Simulation summary

| Crystal | Space group | Case | Method | Result |
|---|---|---|---|---|
| Ho3Cr3B7P | Pmm2 | - | DFT-PBE | volume 12 Å³ per atom |
| MoSiC2 | Ima2 | - | PET-OMAD-S (machine-learned potential) | formation energy 0.3 eV per atom |
| monoclinic NaOH | P21/m | +0.75% biaxial strain in the (010) plane | DFT-PBEsol | energy relative to the unstrained cell 0.126 meV/atom; mean in-plane stress, positive in tension 0.621 GPa |
| Sr3Hf2ZrO9 | P4/mmm | -1.5% biaxial strain in the (001) plane | DFT-r2SCAN | lattice constant a 4.058 Å; lattice constant c 12.45 Å; density 6.924 g/cm³; mean distance to the nearest neighbour 2.204 Å; shortest distance from Hf to its first shell of neighbours 2.029 Å; longest distance from Hf to its first shell of neighbours 2.064 Å |